First-principles data

formula; space group; system; theory; remark; result
a-InGaZnO4 at a low density of 4.75 g/cm³; -; "O atom (bonded to 1 Ga and 2 Zn; 3.27 Å from the defect) at an O vacancy holding one H (charge -1; as H on metal; the missing O was bonded to 1 In and 3 Zn; nearest metals Zn at 1.7 Å, In at 2.0 Å, Zn at 2.3 Å, Zn at 3.1 Å and Zn at 3.2 Å)"; DFT-r2SCAN; "not checked against measurements; a learned potential made the glass; it may ionize in a larger cell; metals trap two of the electrons, and in HSE06 such forms are almost never as stable as charge +1; without the cell's charged background, about 0.2 eV higher per unit of positive charge; with the core hole its sign may differ"; "initial-state ΔBE(O 1s) vs. the O mean in the defect-free film 0.05 eV; initial-state oxygen 1s core-electron binding energy minus that of the same atom without the defect 0.18 eV"
amorphous In-Ga-Zn oxide (In:Ga:Zn = 2:1:1); -; O atom (bonded to 2 In and 1 Zn at 1.98 to 2.20 Å), defect-free, quenched sample 1; r²SCAN with semicore states; "such values missed their lab check; a learned potential made the glass"; NQCC C_Q for ¹⁷O 1.86 MHz
cubic InSb; F-43m, cubic; Ca on In's site at the intrinsic stacking fault on (111), in the q = -1 charge state; r²SCAN (VASP); -; "Bader charge of Ca at the site nearest the fault plane 1.4 e; d_min(Ca–Sb) at the site closest to the fault plane 3.011 angstrom; Ca off-site displacement (site nearest the fault plane) 0.03 angstrom; Bader charge of Ca far from the fault 1.4 e; minimum Ca–Sb distance far from the fault plane 3.003 angstrom; distance of the Ca atom from its ideal site in the bulk-like region far from the fault 0.01 angstrom"
amorphous In-Ga-Zn-O (In:Ga:Zn = 3:1:2); -; "O atom (of a hydroxyl; neighbours Zn at 1.94 Å (which has 4 O), In at 2.23 Å (6 O), Ga at 2.33 Å (5 O); H at 0.980 Å; 0.98 Å from the defect) at interstitial H (charge -1; as a hydroxyl; nearest metals Zn at 2.5 Å, Ga at 2.9 Å, In at 2.9 Å, Ga at 2.9 Å and In at 3.0 Å)"; HSE06 ΔSCF on r²SCAN geometries; "a learned potential made the glass; it may ionize in a larger cell; metals trap two of the electrons, and in HSE06 such forms are almost never as stable as charge +1; without the cell's charged background, about 0.2 eV higher per unit of positive charge"; oxygen 1s core-level binding energy minus its mean value in the film without defects 1.60 eV
amorphous TiO2 with 4.1 OH per nm²; -; MoO2Br2 adsorbed, 1.46 nm² cell; transition-state theory on optB88-vdW//r²SCAN+rVV10; "not checked against measurements; one patch of a glass that a learned potential made"; "Arrhenius E_des for intact molecular desorption at 250 °C 1.09 eV; decadic logarithm of the molecular desorption rate constant in s⁻¹ at 150 °C 5.5; decadic logarithm of the molecular desorption rate constant in s⁻¹ at 250 °C 8.0; decadic logarithm of the molecular desorption rate constant in s⁻¹ at 350 °C 9.7; decadic logarithm of the molecular desorption rate constant in s⁻¹ at 450 °C 10.9"
nitrogen in-diffusion at the Al-terminated (001) surface of θ-CuAl2; -; 4 N adatoms per cell (5.5 per nm²), the least tightly bound one going from its lowest-energy absorbed state up to 2.15 Å deep to the lowest-energy one 2.15–4.3 Å deep, the rest staying on the surface; RPBE + harmonic transition-state theory on rescaled rev-vdW-DF2 geometries and vibrations; "not checked against measurements; a whole plane shifted sideways, so it may depend on the slab's size"; "log₁₀ rate constant (s⁻¹) at 200 °C 3.4; log₁₀ rate constant (s⁻¹) at 300 °C 5.1; log₁₀ rate constant (s⁻¹) at 400 °C 6.3"
cubic Ge; Fd-3m, cubic; Sb on Ge's site at the coherent twin boundary on (111), q = 0, incl. its charge carrier as under heavy doping, this site minus the bulk site; PBEsol on rescaled r²SCAN geometries (VASP); not checked against measurements; "site energy at 1.2 Å from the fault center (hexagonal stacking) -0.052 eV; site energy at 2.1 Å from the fault center (cubic stacking) -0.029 eV"
gas-phase dissociative ionization e⁻ + Si(NMe2)2(OH) → Si(NMe2)2 + OH⁺ + 2 e⁻; -; -; PBE0-D3(BJ)//ωB97X-D3(BJ); not checked against measurements; thermodynamic energy threshold E_thr at 0 K 16.43 eV
Mo(CH2CHCH2)Cp(CO)2 adsorbed on Mo(321); -; -; detailed balance with unit sticking on r²SCAN+rVV10//rev-vdW-DF2; "the same calculation in rev-vdW-DF2 missed its lab check on binding energies; some starts fell apart, so it may be short-lived"; "base-10 logarithm of the desorption rate constant in s⁻¹ at 200 °C -49.2; base-10 logarithm of the desorption rate constant in s⁻¹ at 300 °C -37.0; base-10 logarithm of the desorption rate constant in s⁻¹ at 400 °C -28.5"
the reaction H2* → 2 H* on Ir(111) precovered with 1.2 (MeCp) per nm²; -; 1.61 nm² cell; rev-vdW-DF2; not checked against measurements; reaction energy at infinite separation of the adsorbed species -0.77 eV
homogeneous gas-phase ligand metathesis RhCl(PF3)2 + SiH3N(CH3)2 → Rh(N(CH3)2)(PF3)2 + SiH3Cl; -; -; ωB97X-D3(BJ); -; "bond length r(Rh–Cl) (reactant 1, reacting bond) 2.26 angstrom; Mayer bond order of the reacting Rh-Cl bond in the first reactant 0.86; q(Rh) (Hirshfeld, reactant 1) 0.13 e; reacting Si-N bond distance in reactant 2 1.72 angstrom; Mayer bond order of the second reactant's reacting silicon–nitrogen bond 1.11; q_Hirshfeld(Si) in reactant 2 0.34 e"
clean (010)-oriented α-MoO3 slab; -; ligand transfer O* + SO2Cl2 → O-SO2Cl* + Cl*, which hands Cl to a top Mo atom (originally bonded to 6 O), periodic surface cell, 1.29 nm² in area; ωB97M-V//r²SCAN+rVV10; "not checked against measurements; the slab may be too thin"; "reactant adsorption energy before reaction (negative means binding) -0.41 eV; reaction energy relative to the separated reactants 0.58 eV"